DFT results

According to r2SCAN, interstitial O (O_i) diffusion in orthorhombic Si2Zr (space group Cmcm) (rate-limiting transition state for 3D diffusion, O with 1 Si and 2 Zr neighbors) has a d_min(O-Si) of 1.65 Å, a d_min(O-Zr) of 2.11 Å, a shortest distance from O to any Si site of the undistorted host lattice of 1.31 Å and an oxygen hopping distance of 1.69 Å.